Calculated properties

Crystal, Space group, Case, Theory, Remark, Result, expt.
GeSiO4, "P21, #4", at 8 GPa, GLLB-SC, -, conduction-band effective mass 0.55 m_0, -
MgAl, "R-3m, #166", +0.5% uniaxial strain along [1-100], GGA-PBE, -, cell volume per atom 19.8 Å³ per atom, -
Pt3S3Te2Se, -, "sheet, +1% biaxial strain in its plane", HSE, doubtful, IP 5.54 eV, -
Ta3Mn2Co5B5, Pmmn, -, GGA-PBE, -, formation enthalpy -0.46 eV per atom, -
C15 ScAl2, Fd-3m, -, PET-OMAD-S (machine-learned potential), -, frequency of the lowest Γ-point optical mode (negative values denote imaginary frequencies) 123.4 cm⁻¹, -
Na3As, Fm-3m, -1% uniaxial strain along [110], GW (G0W0 from PBE), -, calculated minimum vertical band gap 0.724 eV, -
filled skutterudite CeRu4P12, -, -, HSE, -, calculated minimum vertical band gap 1.480 eV, "band gap = 0.09 eV (filled skutterudite, resistivity)"
Li2BiSbO6, R3, +1.6% biaxial strain in the (0001) plane, PET-OMAD-S (machine-learned potential), -, cell volume per atom 12.2 Å³ per atom, -
In2Al3NP4, "Cm, #8", +2% biaxial strain in the (010) plane, MACE-MPA-0 (machine-learned potential), -, cell volume per atom 20.6 Å³ per atom, -
scandium monochloride (ScCl), "R-3m, #166", -, r2SCAN+D3(BJ), -, cell volume per atom 23.2 Å³ per atom, -
Bi2Se3, -, sheet, GGA-PBE, -, IP 6.00 eV, -
GeSi4C5, "R3m, #160", on the lattice of SnSi4C5, GGA-PBE, -, conduction-band effective mass 0.39 m_0, -
In3GaSe3S, "P3m1, #156", +0.5% biaxial strain in the (0001) plane, PBE+D3(BJ), -, out-of-plane strain ε_⊥ for the (0001) orientation -0.353 %, -
BaMg4Si3, "P4/mmm, #123", -, LDA, doubtful: it includes the strain energy of another functional's geometry, formation enthalpy -0.33 eV per atom, -
HfZr2TiO8, "Pmm2, #25", -, GGA-PBE, -, cell volume per atom 11.2 Å³ per atom, -
Sc5FeN6, "P-3m1, #164", -, AM05, -, magnetization M 0.08 Bohr magnetons per atom, -
VMoCl6, "P-31m, #162", -1% biaxial strain in the (10-10) plane, rVV10, -, DOS within ~0.2 eV of E_F 0.592 states/eV per atom; spin polarization P close to the Fermi level 79.83 %; highest spin moment of any atom 1.417 μ_B; E_strained − E_unstrained 0.893 meV per atom; average in-plane stress (tensile positive) -0.712 GPa, -
Al4NPAs2, "R3m, #160", -, GGA-PBEsol, without LO-TO splitting, top zone-centre optical mode 676 cm⁻¹, -
TaSi3Ge4, "P-43m, #215", -, LDA, -, theoretical density 5.234 g/cm3; ⟨d_NN⟩ 2.419 angstrom; lattice parameter a 5.608 angstrom; average distance from the Ta site to its 4 nearest neighbors 2.484 angstrom, -
MgHfSi2O7, C2, +2.4% biaxial strain in the (010) plane, r2SCAN+D3(BJ)-ATM, -, calculated band gap 5.55 eV, -
Fe2Pt3Ni3, "P4mm, #99", -1% biaxial strain in the (001) plane, PET-OMat-S (machine-learned potential), -, E_strained − E_unstrained 2.123 meV per atom; average in-plane stress (tensile positive) -2.615 GPa, -
Ta3Nb5N8, Pm, -, GGA-PBEsol, -, DOS within ~0.4 eV of E_F 0.198 states/eV per atom, -
PbMg4Se5, "I4/mmm, #139", at 3 GPa, optB88-vdW, -, calculated band gap 0.53 eV, -
Al3B4N7, "Cm, #8", at 4 GPa, LDA, -, conduction-band effective mass 0.56 m_0, -
bcc iron, -, +1% biaxial strain in the (001) plane, MEAM (force field), -, E_strained − E_unstrained 1.635 meV per atom; average in-plane stress (tensile positive) 2.233 GPa, -
Co3Au3Sn2, "R-3m, #166", on the lattice of Co3Cu3Sn2, LDA, -, magnetization M 0.00 Bohr magnetons per atom, -
Sc4Ga3BN8, "Pm, #6", -, PET-OMat-S (machine-learned potential), -, cell volume per atom 12.4 Å³ per atom, -
In3Ga2P5, R3m, -, PET-OMat-S (machine-learned potential), -, frequency of the lowest Γ-point optical mode (negative values denote imaginary frequencies) 41.34 cm⁻¹, -
Pb4SnSeTe4, "Imm2, #44", +2.4% uniaxial strain along [001], GFN1-xTB (tight binding), -, "E_strained − E_unstrained 2.752 meV per atom; σ (uniaxial, tension positive) 1.319 GPa", -
KLaZr2O6, "Amm2, #38", -, r²SCAN, -, formation enthalpy -3.54 eV per atom, -
Sn2GeSi, "C2/m, #12", -, GFN1-xTB (tight binding), -, cell volume per atom 27.7 Å³ per atom, -
CdHgTe2, "Cm, #8", Cm order with 39% unlike pairs, r²SCAN, -, lattice parameter a 15.40 angstrom; unit-cell edge length b 4.647 angstrom; lattice parameter c 13.12 angstrom; theoretical density 6.669 g/cm3; ⟨d_NN⟩ 2.840 angstrom; lattice angle β of the conventional cell 115.2 °, -